First-principles data

Q: What does PBE+D3(BJ) give for ZrSnSe<sub>2</sub>S<sub>2</sub> (Pm) ((1,1) superlattice)?
A: The average nearest-neighbor distance around S (CN = 3) is 2.595 Å and the average nearest-neighbor distance around Se (CN = 3) is 2.715 Å.

Task: estimate the GGA-PBEsol result for InGaSeS (P2<sub>1</sub>) ((2,2) superlattice).
Answer: average nearest-neighbor distance around S (CN = 3) 2.476 Å and average nearest-neighbor distance around Se (CN = 3) 2.583 Å

Q: What does PBE+D3(BJ) give for HfZrS<sub>2</sub>Te<sub>2</sub> (Pm)?
A: The average nearest-neighbor distance around S (CN = 3) is 2.536 Å.

Q: What does r2SCAN+rVV10 give for SnGeSeS (Pm)?
A: The average nearest-neighbor distance around S (CN = 3) is 2.543 Å.